## cesium lithium iridium bromide (Cs2LiIrBr6) (No. 164)
DFT (LDA) results
G_Hill: 9.24 GPa
Hill Young's modulus EH: 24.16 GPa
stiffness matrix element C11: 45.60 GPa
stiffness matrix element C12: 15.37 GPa
stiffness matrix element C13: 8.43 GPa